First-principles data

Compound; Symmetry; System; Functional; Calculated E_g [eV]
Fe3CoPt2Ni2; Pmmm; +1.5% uniaxial strain along [100]; PBEsol+DMFT; 0.00
SrCF; C2/m; -; HSE06; 5.02
Sn2HfTe6; -; two-dimensional (2D) nanosheet; HSE06; 0.00
Pb5Zn2S5Se2; Cm; -; PBEsol; 0.61
Zn4TeSSe2; Cm; -1.2% uniaxial strain along [010]; HSE06@PBE; 1.70
AuZr4C2As; P-6m2; lattice fixed to that of Ti4AuC2As; vdW-DF2; 0.00
C3H9ClSi; P2_1/m; -; rVV10; 5.61
titanite-type CaGe2O5; C2/c; -; PBEsol; 2.69